Simulation summary

| formula | space group | case | theory | remark | effective mass of electrons [m_0] |
|---|---|---|---|---|---|
| Hf2ZrSnS8 | C2/m | sheet, 2 layers | r2SCAN+D3(BJ) | - | 0.38 |
| TaIrZn₂ | F4̄3m, No. 216 | - | HISS | - | 0.72 |
| Sr₃SnGe₂F₁₈ | Immm, No. 71 | - | DFT (PBEsol) | - | 0.85 |
| AcHO₂ | P2₁, No. 4 | - | HISS | - | 0.40 |
| Cs₄MgP₂ | R3̄m, No. 166 | - | r2SCAN meta-GGA | - | 0.28 |
| NiC₄N₂H₈O₄ | C2/m, No. 12 | - | optPBE-vdW | doubtful | 2.05 |
| CsHgFCl₂ | P2₁/m, No. 11 | - | r2SCAN meta-GGA | - | 0.59 |
| AgAl₅Se₈ | P4̄2m, No. 111 | - | DFT (PBEsol) | - | 0.18 |